the B2 rubidium bromide(110) surface (11.5 Å film) was studied in DFT-PBEsol, where its electron affinity equals 1.56 eV.

A neutral vacancy on the oxygen sublattice (3-fold site) in a sheet of HAlO2 (32-atom cell) was studied in WC (remark: doubtful), where its electron affinity equals 1.01 eV.

the Cd2MgSeTe2(11-20) surface in P3m1 (8.9 Å film) was studied in DFT-PBEsol, where its electron affinity equals 3.81 eV.

A sheet of β-GaS in P63/mmc (4 layers) was studied in HSE06@PBE, where its electron affinity equals 3.74 eV.

Within DFT-PBEsol, the AlSc3N4(100) surface in I4/mmm (11.0 Å film) is found to have an electron affinity of 3.31 eV.

A freestanding sheet of Ta2GaBiSe8 in P2 (2 layers) was studied in DFT-PBE, where its electron affinity equals 4.81 eV.

Within DFT-PBEsol, the monoclinic GaInO3(100) surface (12.7 Å film) is found to have an electron affinity of 4.91 eV.

A freestanding sheet of antimony triselenide in Pnma (2 layers) was studied in vdW-DF-cx, where its electron affinity equals 4.24 eV. Measurements on Sb2Se3 (Pnma) find an electron affinity of 4.15 eV.